Calculated properties

Task: estimate the HSE06 on r2SCAN geometries result for an O atom (bonded to 1 Ga and 2 Zn; 3.17 Å from the defect) at an O vacancy with one H 2.1 Å away (charge -1; as H on metal; the missing O was bonded to 3 Ga; the metals nearest to the vacant site are Ga at 1.5 Å, Ga at 1.6 Å, Ga at 2.1 Å, Ga at 3.2 Å and Zn at 3.3 Å) in amorphous gallium zinc oxide with an atomic Ga:Zn ratio of 5:1 (remark: such values missed their lab check; a learned potential made the glass; metals trap two of the electrons).
Answer: quadrupole coupling C_Q of ¹⁷O 5.27 MHz